formula  system  theory  remark  isotropic ⁷⁵As hyperfine coupling a [MHz]  axial ⁷⁵As hyperfine coupling b (A∥ = a + 2b) [MHz]
GaAs  beryllium–vacancy defect pair (Be_Ga–Va_As), charge +1, spin 1/2, about Cs symmetry, nucleus: As with 4 Ga at 2.45 to 2.46 Å, 6.19 Å from the atom with the most spin  PBEsol on HSE06 geometries  this charge is never the stable one; the isotropic part lacks core polarization; in a test radical the isotropic part was over 25% off the all-electron value  28.4  4.33